According to DFT-LDA, tetragonal CdPd5AlGa (I4mm, #107) has a density of states within about 0.2 eV of the Fermi energy of 0.354 states/eV per atom.
According to HSE, tetragonal Fe5Pt4Ni (P4/mmm, #123) (+1.5% strain applied along the [001] axis) (remark: doubtful: the cell isn't fully relaxed) has a density of states within about 0.2 eV of the Fermi energy of 0.364 states/eV per atom, a near-EF spin polarization of -40.66 %, a highest spin magnetic moment among all atomic sites of 3.530 μ_B, an energy relative to the unstrained structure of 4.317 meV atom⁻¹ and a uniaxial stress σ (positive in tension) of 1.945 GPa.
At the DFT-LDA level, Ni7Si (Fm-3m) shows a density of states within about 0.2 eV of the Fermi energy of 1.405 states/eV per atom, a near-EF spin polarization of -50.39 % and a highest spin magnetic moment among all atomic sites of 0.451 μ_B.
According to r²SCAN, orthorhombic BaCu2BiSb (Pmmn, #59) (remark: doubtful) has a density of states within about 0.2 eV of the Fermi energy of 0.343 states/eV per atom.
According to SCAN+rVV10, cubic Pt2In (Fm-3m, #225) (pressure: 15 GPa) has a density of states within about 0.2 eV of the Fermi energy of 0.327 states/eV per atom, an average Fermi velocity of 9.446 10⁵ m/s and a H − H(P63/mmc) of 438.8 meV atom⁻¹.
At the AM05 level, Ru4Pd4Ni (I4/mmm) (+3% uniaxial strain along [001], other dimensions held) shows a density of states within about 0.2 eV of the Fermi energy of 1.566 states/eV per atom.
According to rMS-RPBEl, rhombohedral CoNiGe2Si2 (R3m, #160) (pressure: 5 GPa) has a density of states within about 0.2 eV of the Fermi energy of 0.188 states/eV per atom.
According to GGA-PBEsol, tetragonal In5GeS4 (I4/m, #87) (constrained to the Sc5GeS4 lattice) has a density of states within about 0.2 eV of the Fermi energy of 0.239 states/eV per atom.